Formula; Space group; Theory; Result
tetragonal KLaHf2O6; P4/mmm, tetragonal; MACE-MPA-0 (machine-learned potential); "single-crystal elastic constant C44 76.81 GPa; Hill-averaged Poisson ratio 0.279; longitudinal wave speed cL in a polycrystal 6.248 km/s; vt (polycrystal) 3.460 km/s; Debye temperature (elastic) 476.0 K"
rhombohedral CsTcF6; R-3m, rhombohedral; PET-MAD-S 1.6 (machine-learned potential); "single-crystal elastic constant C44 7.61 GPa; Hill-averaged Poisson ratio 0.355; longitudinal wave speed cL in a polycrystal 2.270 km/s; vt (polycrystal) 1.075 km/s; Debye temperature (elastic) 137.4 K"
Ag3P; Pm-3m; HSE06 hybrid DFT; "single-crystal elastic constant C44 0.97 GPa; Hill-averaged Poisson ratio 0.381"
tetragonal YSc4Ni5; P4/mmm, tetragonal; MACE-MPA-0 (machine-learned potential); "single-crystal elastic constant C44 34.19 GPa; Hill-averaged Poisson ratio 0.321; longitudinal wave speed cL in a polycrystal 5.287 km/s; vt (polycrystal) 2.717 km/s; Debye temperature (elastic) 354.6 K"
rhombohedral TlAlF6; R-3, rhombohedral; SevenNet-0 (machine-learned potential); "single-crystal elastic constant C44 41.71 GPa; Hill-averaged Poisson ratio 0.141; longitudinal wave speed cL in a polycrystal 3.441 km/s; vt (polycrystal) 2.226 km/s; Debye temperature (elastic) 303.7 K"
Hg2Zn5S7; I-4m2; Stillinger-Weber (force field); "single-crystal elastic constant C44 21.97 GPa; Hill-averaged Poisson ratio 0.369; longitudinal wave speed cL in a polycrystal 4.432 km/s; vt (polycrystal) 2.021 km/s; Debye temperature (elastic) 244.9 K"
trigonal Mg3Hg3Se4Te2; P3m1, trigonal; PET-OMAD-S+D3(BJ) (machine-learned potential); "single-crystal elastic constant C44 9.57 GPa; Hill-averaged Poisson ratio 0.393; longitudinal wave speed cL in a polycrystal 3.194 km/s; vt (polycrystal) 1.339 km/s; Debye temperature (elastic) 147.6 K"
Ba2CuO2ClBr; I4mm; MACE-MPA-0 (machine-learned potential); "single-crystal elastic constant C44 19.73 GPa; Hill-averaged Poisson ratio 0.270; longitudinal wave speed cL in a polycrystal 3.786 km/s; vt (polycrystal) 2.126 km/s; Debye temperature (elastic) 249.8 K"